Computed values

With MACE-MPA-0 (machine-learned potential), we obtain for orthorhombic CMgSeSn (Amm2) a Hill shear modulus of 28.57 GPa, a VRH-averaged elastic modulus E of 75.46 GPa, a maximum zone-centre vibrational frequency of the computational cell of 562.6 cm⁻¹, a ΔE vs. I212121 order of 14.84 meV atom⁻¹, an isotropic Poisson ratio (VRH) of 0.321 and an isotropic aggregate VP of 4.821 km s⁻¹.
Calculations on Pt5Cu7 (Cmmm) with EAM (force field) yield an average volume per atom of 12.6 Å^3/atom.
With MACE-MPA-0+D3(BJ) (machine-learned potential), we obtain for CSe2 (P42/mnm) an average volume per atom of 28.6 Å^3/atom.
With DFT (PBEsol), we obtain for tetragonal AlFe3 (I4/mmm) (-3% biaxial strain in the (001) plane, other dimensions held) (remark: doubtful) a strain energy per atom of 26.28 meV atom⁻¹.
With PET-OMat-S (machine-learned potential), we obtain for TiIr4Al3 (P4/mmm) a formation energy from the elements of -0.95 eV atom⁻¹.
Calculations on tetragonal AlGaTe2 (P4/nmm) (-0.5% biaxial strain in the (001) plane) with PET-OMat-S (machine-learned potential) yield an average volume per atom of 25.5 Å^3/atom.
Calculations on monoclinic HgPbSSe (P2/m) with DFT (PBEsol) (remark: doubtful: the cell's symmetry or starting geometry may have kept it from a lower structure) yield a calculated Eg of 0.89 eV.
Calculations on orthorhombic CS2 (Cmce) (at 3 GPa) with HISS yield a calculated smallest direct gap of 3.510 eV and a hole eff. mass (directional harmonic avg.) of 0.749 m_e.
Calculations on monoclinic C4F12O5Sb2 (C2/c) with DD-PBE0 yield a calculated Eg of 9.54 eV.
With DFT (PBEsol), we obtain for cubic As3PSc4 (Pm-3m) (remark: without LO-TO splitting) a highest phonon wavenumber at q = 0 (without LO–TO splitting) of 275 cm⁻¹.
Calculations on WCl6 (R-3) (at 3 GPa) with HSE06+D3 yield a calculated smallest direct gap of 2.456 eV and a hole eff. mass (directional harmonic avg.) of 0.863 m_e.
Calculations on hexagonal S2Si (P6_3/mmc) with TASK yield a calculated smallest direct gap of 1.365 eV.
Calculations on orthorhombic MgOSc3 (Cmmm) with r2SCAN meta-GGA yield an a-axis lattice constant of 6.410 Å, a b of 12.83 Å, a c of 4.459 Å, a mass density of 3.172 g/cm³ and an average nearest-neighbor distance of 2.395 Å.
Calculations on monoclinic Pb2S3 (P2_1/c) with r2SCAN meta-GGA yield a formation energy from the elements of -0.30 eV atom⁻¹.
Calculations on triclinic Ag3CuHg2S8Si2 (P1) (at 1.5 GPa) with BEEF-vdW yield a hole eff. mass (directional harmonic avg.) of 0.720 m_e.
With vdW-DF-cx, we obtain for rhombohedral C2NbSi (R3m) an average volume per atom of 12.4 Å^3/atom.
Calculations on hexagonal AgCuRb2Te2 (P-6m2) with DFT (PBEsol) yield a mass density of 5.188 g/cm³, an average nearest-neighbor distance of 3.008 Å, an a-axis lattice constant of 4.600 Å, a c of 10.44 Å and an average distance from the Rb site to its 12 nearest neighbors of 3.723 Å.
Calculations on cubic Cu2MgY (Fm-3m) with PET-OMat-S (machine-learned potential) yield a bulk modulus K of 68 GPa.
Calculations on rhombohedral AuO2Sc (R-3m) with G0W0+BSE yield a n at 589 nm including e–h interaction of 2.897.
With HSEsol, we obtain for triclinic C16H14IN3Te2 (P1) a calculated smallest direct gap of 3.014 eV.
With DFT (PBEsol), we obtain for tetragonal AgCu (P4/mmm) an average volume per atom of 14.1 Å^3/atom.
With r2SCAN meta-GGA, we obtain for cubic Ba2CdO6Se (Fm-3m) a bulk modulus K of 130 GPa.
Calculations on hexagonal AsCuZn (P6_3mc) with DFT (PBEsol) yield an electronic density of states near the Fermi level (within about 0.2 eV) of 0.094 states/eV per atom, a Hill shear modulus of 27.26 GPa, a VRH-averaged elastic modulus E of 73.56 GPa, a stiffness matrix element C11 of 158.2 GPa, a stiffness matrix element C12 of 92.08 GPa and a stiffness matrix element C13 of 42.71 GPa.
Calculations on trigonal CCuNb2S2 (P3m1) with SevenNet-0 (machine-learned potential) yield a stiffness matrix element C44 of 34.99 GPa, an isotropic Poisson ratio (VRH) of 0.366, an isotropic aggregate VP of 5.881 km s⁻¹, a transverse acoustic velocity vT in polycrystalline form of 2.703 km s⁻¹ and a θD from the mean sound velocity of 368.8 K.